First-principles data

RbNaCdSnCl6 (space group R3) / PBEsol / bulk modulus K: 27 GPa